First-principles data

crystal & symmetry & case & theory & remark & result & lab value \\
\hline
SrIn$_2$As$_2$ & #194 & -3.6% uniaxial strain along [11-20], other dimensions held & MACE-MPA-0 (machine-learned potential) & - & min. optical phonon freq. at Γ (imag. as negative) 30.82 cm^-1 & - \\
Zr4InAlN2 & P-6m2 & - & PET-OMAD-S (machine-learned potential) & - & G$_H$ 80.35 GPa; modulus of elasticity (Hill average) 200.1 GPa; C$_{11}$ 233.6 GPa; C$_{12}$ 78.00 GPa; C$_{13}$ 81.23 GPa; C$_{33}$ 230.6 GPa & - \\
W5Ta & Cmmm & - & MACE-MPA-0 (machine-learned potential) & - & G$_H$ 132.9 GPa; modulus of elasticity (Hill average) 353.6 GPa & - \\
Sr$_2$HfTiO$_6$ & #123 & +1.5% biaxial strain in the (110) plane & PBEsol & - & electron effective mass 0.65 m_e & - \\
Ag6TeSe5 & P3m1 & +1.5% uniaxial strain along [0001], other dimensions held & PBEsol & - & nearest-neighbor distance averaged over all atoms 2.543 Å; shortest Ag nearest-neighbour distance 2.551 Å; distance from Ag to its farthest first-shell neighbor 2.726 Å & - \\
VTaAs2Br2 & - & 2D form, +0.5% biaxial strain in its plane & PBEsol & - & nearest-neighbor distance averaged over all atoms 2.527 Å; vertical distance between the top and bottom atoms 3.361 Å; shortest V nearest-neighbour distance 2.484 Å; distance from V to its farthest first-shell neighbor 2.593 Å & - \\
ReSTe & #186 & - & SCAN & doubtful: it includes the strain energy of another functional's geometry & enthalpy of formation -0.01 eV atom⁻¹ & - \\
TiWN & Cm & - & PBEsol & - & cell volume per atom 11.9 Å³ per atom & - \\
PrNi$_2$B$_2$C & #139 & +2.4% biaxial strain in the (110) plane, other dimensions held & PBEsol & doubtful: the cells may be in different spin or electronic states, so their differences needn't come from the stated change & net magnetic moment μ 0.36 μ_B/atom & - \\
Fe$_2$PtPd & #123 & - & PBE & - & average DOS within approximately ±0.2 eV of the Fermi level 0.663 states/eV per atom; average Fermi velocity 4.580 10⁵ m/s; near-E$_F$ spin polarization -50.55 %; maximum atom-resolved spin moment 2.948 μ_B; isotropically averaged Drude plasma energy 6.217 eV; basal-plane Drude plasma energy ħω_p 6.512 eV & - \\
SnGeO$_2$Se$_2$ & #65 & - & PBE & - & cell volume per atom 17.9 Å³ per atom & - \\
CoCu$_4$ & #2 & - & r2SCAN & - & average DOS within approximately ±0.4 eV of the Fermi level 0.416 states/eV per atom; maximum atom-resolved spin moment 1.845 μ_B & - \\
monoclinic NaOH & #11 & -2% biaxial strain in the (001) plane & PBEsol & doubtful & directional harmonic mean hole mass ⟨1/m$_h$*⟩⁻¹ 1.279 m_e & - \\
CeO & #160 & at 3 GPa & PBEsol & not the ground state & net magnetic moment μ 0.06 μ_B/atom & - \\
In$_3$GaN$_3$Sb & #6 & - & PBEsol & - & enthalpy of formation 0.15 eV atom⁻¹ & - \\
GeO$_2$ & #205 & on the lattice of RuO2 & r2SCAN & - & Poisson's ratio (Hill) 0.226; longitudinal sound velocity v$_l$ (polycrystalline) 7.360 km/s; speed of sound (shear waves, polycrystal) 4.379 km/s; Debye temperature Θ$_D$ from the average sound velocity 683.1 K & unstrained GeO2 (amorphous, vitreous): Poisson's ratio = 0.197 (298 K); unstrained GeO2 (rutile, P42/mnm): longitudinal speed of sound = 8.56 km/s (298 K), transverse speed of sound = 4.902 km/s (293 K, Hill average of single-crystal elastic constants, ultrasonic pulse), Debye temperature = 773.3 K (293 K, from elastic constants, Hill average of single-crystal elastic constants, ultrasonic pulse) \\